According to PET-OMat-S (machine-learned potential), beta-Li3Sb has an incompressibility of 32 GPa.